DFT results

An O atom (bonded to 1 In, 1 Ga and 2 Zn at 1.88 to 2.37 Å) in reduced-density amorphous InGaZnO4 (ρ = 5.53 g cm⁻³) (melt-quench model no. 3, without defects) was studied in r2SCAN with semicore states (remark: such values missed their lab check; a learned potential made the glass; the sign means little, as η is near 1), where its electric quadrupole coupling constant C_Q of the O-17 nucleus equals -3.88 MHz.